Q: What does r²SCAN+rVV10 give for LiInI2 (space group I4/mcm)?
A: The total magnetic moment per atom is 0.0 μB/atom.